Relaxed structures from a DFT study of Be on B's site next to a vacancy of N in BN (P63/mmc); at the measured lattice

They can include metastable forms, forms that only their symmetry keeps from distorting, and reference structures, such as a clean host or a free molecule. Many lattices were held, and may come from another functional. Learned potentials proposed many of the starting structures, and made any amorphous part.

A supercell with the defect (83 B, 1 Be and 83 N atoms, charge -2), relaxed in r2SCAN:
167
Lattice="-8.764 6.5056 -6.661 -8.764 6.5056 6.661 8.764 6.5056 -6.661" pbc="T T T"
B -0.956 12.232 -11.656
B 0.964 12.232 -11.654
N -1.192 13.725 -11.659
B -1.249 9.402 -8.366
B 1.248 9.402 -8.366
N 0 10.121 -8.37
B -2.501 11.57 -8.35
B 0 11.572 -8.431
B -6.259 9.398 -8.322
B -3.752 9.401 -8.338
B 3.752 9.401 -8.339
N -5.008 10.122 -8.329
N -2.504 10.123 -8.345
N 2.503 10.123 -8.345
B -5.007 11.568 -8.329
N -6.261 12.29 -8.324
N -3.758 12.292 -8.33
N -1.257 12.293 -8.341
B -6.262 13.737 -8.317
B -3.758 13.736 -8.33
B -1.253 13.732 -8.348
N -5.011 14.46 -8.321
N -2.507 14.46 -8.33
B -5.012 15.907 -8.314
N -6.261 16.628 -8.307
N -6.368 5.052 -4.994
N -3.797 5.055 -4.996
N -1.26 5.053 -4.997
N 1.269 5.053 -4.996
N 3.806 5.055 -4.996
N 6.376 5.052 -4.994
B -5.109 5.762 -4.995
B -2.537 5.769 -4.996
B 0.004 5.771 -4.996
B 2.545 5.769 -4.996
B 5.118 5.762 -4.995
N -7.563 7.219 -4.997
N -5.041 7.216 -4.995
N -2.518 7.216 -4.996
N 0.004 7.216 -4.996
N 2.526 7.216 -4.996
N 5.049 7.216 -4.996
B -6.313 7.92 -4.997
B -3.788 7.929 -4.995
B -1.259 7.934 -4.996
B 1.267 7.934 -4.996
B 3.796 7.929 -4.996
B 6.321 7.92 -4.998
B -8.76 7.99 -4.998
N -8.76 9.436 -4.998
N -6.276 9.389 -4.997
N -3.766 9.381 -4.996
N -1.253 9.38 -4.996
N 1.261 9.38 -4.996
N 3.774 9.381 -4.997
B -10.008 10.141 -4.998
B -7.512 10.141 -4.998
B -5.022 10.105 -4.997
B -2.511 10.102 -4.996
B 0.004 10.102 -4.995
B 2.519 10.102 -4.996
N -2.502 11.55 -4.996
N 0.004 11.55 -4.996
N -10.013 11.585 -4.998
N -7.507 11.585 -4.998
N -5.007 11.557 -4.997
B -8.76 12.321 -4.999
B -6.255 12.301 -4.998
B -3.755 12.278 -4.996
B -1.249 12.273 -4.996
N -6.248 13.737 -4.998
N -3.747 13.724 -4.997
N -1.247 13.722 -4.996
N -8.76 13.754 -5
B -2.5 14.449 -4.996
B -10.014 14.503 -4.999
B -7.506 14.503 -5
B -5.003 14.46 -4.997
N -10.048 15.911 -5.001
N -7.471 15.911 -5.002
N -4.988 15.901 -4.997
B -6.266 16.621 -4.997
Be -8.76 16.868 -5.005
B -2.506 2.892 -1.662
B 0 2.889 -1.655
N -3.757 3.617 -1.668
N -1.252 3.615 -1.662
N 1.252 3.615 -1.662
B -6.264 5.065 -1.689
B -3.757 5.063 -1.668
B -1.252 5.06 -1.66
B 1.252 5.06 -1.66
N -7.508 5.788 -1.679
N -5.006 5.786 -1.669
N -2.503 5.784 -1.664
N 0 5.783 -1.661
B -7.511 7.226 -1.686
B -5.006 7.231 -1.669
B -2.502 7.231 -1.657
N -8.764 7.953 -1.677
N -6.258 7.954 -1.669
N -3.754 7.954 -1.661
N -1.252 7.953 -1.653
N 1.251 7.953 -1.652
B -11.27 9.398 -1.67
B -8.764 9.395 -1.676
B -6.259 9.398 -1.67
B -3.752 9.401 -1.654
N -12.521 10.122 -1.664
N -10.016 10.121 -1.669
N -7.512 10.121 -1.669
N -5.008 10.122 -1.664
B -12.521 11.569 -1.663
B -10.016 11.566 -1.672
B -7.512 11.566 -1.672
B -5.007 11.568 -1.663
N -13.77 12.292 -1.662
N -11.267 12.29 -1.668
N -8.764 12.289 -1.671
N -6.261 12.29 -1.668
N -3.759 12.292 -1.662
B -13.77 13.736 -1.662
B -11.266 13.737 -1.675
B -8.764 13.737 -1.683
B -6.262 13.737 -1.675
B -3.758 13.736 -1.662
N -15.022 14.46 -1.662
N -12.518 14.46 -1.671
N -10.015 14.458 -1.678
N -7.513 14.458 -1.678
N -5.011 14.46 -1.671
N -2.507 14.46 -1.662
B 0 7.232 -1.649
B -1.249 9.402 -1.625
B 1.248 9.402 -1.625
N -2.504 10.123 -1.647
N 0 10.12 -1.62
B -15.028 11.57 -1.64
B -2.501 11.57 -1.641
B 0 11.572 -1.556
N -1.257 12.293 -1.648
B -1.254 13.732 -1.643
N -2.48 2.883 1.663
B -3.733 3.6 1.664
N -6.254 5.044 1.665
N -3.748 5.051 1.664
B -7.507 5.768 1.665
B -5.001 5.773 1.664
B -2.5 5.796 1.664
N -7.509 7.216 1.664
N -5.008 7.219 1.664
N -2.507 7.232 1.664
B -8.76 7.941 1.664
B -6.255 7.943 1.665
B -3.752 7.955 1.664
N -11.261 9.391 1.665
N -8.76 9.389 1.664
N -6.258 9.391 1.665
N -3.767 9.395 1.665
B -12.523 10.117 1.665
B -10.015 10.112 1.665
B -7.505 10.112 1.665
B -4.997 10.117 1.665
B -2.489 10.116 1.664
N -7.508 5.788 5.013
B -7.511 7.226 5.019
N -8.764 7.952 5.008
